Task: estimate the r2SCAN meta-GGA result for the sodium mercury germanide Na2Hg3Ge2 [R-3m, #166].
Answer: E_f 0.01 eV per atom

Q: What does DFT (PBEsol) give for Ti5Mn4Ga intermetallic [P4/mmm, #123]?
A: The E_f is -0.32 eV per atom.

Q: What does r2SCAN meta-GGA give for the manganese cobalt boride Mn7Co9B4 [Cmmm, #65]?
A: The E_f is -0.19 eV per atom.

Q: What does HSE06 hybrid DFT give for CuMn2(PO4)3 [P-1]?
A: The E_f is -1.95 eV per atom.

Task: estimate the r2SCAN meta-GGA result for the cobalt palladium germanide CoPd5Ge3 [P-62m, #189].
Answer: E_f -0.41 eV per atom

Task: estimate the r2SCAN meta-GGA result for RhPd2 [P-3m1].
Answer: E_f 0.01 eV per atom

Task: estimate the r2SCAN meta-GGA result for RbTlFeCrVO9P [C2/m, #12].
Answer: E_f -2.20 eV per atom

Q: What does r2SCAN meta-GGA give for Ba3TeS2 [Pnma, #62]?
A: The E_f is -2.29 eV per atom.

Task: estimate the r2SCAN meta-GGA result for the titanium vanadium nitride Ti3VN4 [Cmmm, #65].
Answer: E_f -1.79 eV per atom

Task: estimate the r2SCAN meta-GGA result for the sodium tantalum tungsten nitride NaTaWN4 [Pm, #6].
Answer: E_f -0.78 eV per atom

Task: estimate the r2SCAN meta-GGA result for the barium zinc oxide BaZn4O5 [Pmn21, #31].
Answer: E_f -1.86 eV per atom

Q: What does r2SCAN+rVV10 give for the zinc nickel sulfide ZnNi3S4 [C2, #5]?
A: The E_f is -0.52 eV per atom.

Task: estimate the r2SCAN meta-GGA result for the calcium platinum oxide CaPt3O6 [Cmmm, #65].
Answer: E_f -1.24 eV per atom

Task: estimate the r2SCAN+rVV10 result for the rhodium titanium sulfide RhTiS3 [P-31m, #162].
Answer: E_f -1.08 eV per atom

Task: estimate the r2SCAN+rVV10 result for the chromium molybdenum telluride Cr2Mo2Te5 [P-1, #2].
Answer: E_f -0.33 eV per atom

Q: What does r2SCAN+rVV10 give for ScGe3As5 [P21/m, #11]?
A: The E_f is -0.23 eV per atom.